We ran MEAM (force field) on intermetallic MnFeCo₂ (space group P4mm, #99) and found that its volume is 11.5 Å³ per atom.
We ran PBE0 on GaAlPSb (space group Pmm2) (remark: doubtful: the step to a band edge, which was taken from another method's bands, may not hold here) and found that its calculated smallest direct gap is 1.612 eV.